First-principles data

[PBEsol on HSE06 geometries] HfO2 in Pca21, C on O's site next to a vacancy of O, charge -1, spin 1/2, on the O site with 3 Hf at a mean 2.10 Å and the O site with 4 Hf at a mean 2.18 Å, about C1 symmetry, nucleus: Hf with 6 O at 2.09 to 2.21 Å, with the most spin (remark: hardly checked against measurements for such a metal; this charge is never the stable one; the electron may be partly the host's own; the orbital term is left out, and may be large; the isotropic part lacks core polarization): isotropic ¹⁷⁷Hf hyperfine coupling a = 283 MHz, axial ¹⁷⁷Hf hyperfine coupling b (A∥ = a + 2b) = 15.5 MHz